Calculated properties

compound  space group  case  method  total spin magnetic moment of the cell [μB]  largest local magnetic moment (spin contribution) [μB]
zinc blende ZnS  F-43m, cubic  point defect Pd_{Zn}, 1 in every 16 substituted  r2SCAN+D3(BJ)-ATM  2  0.866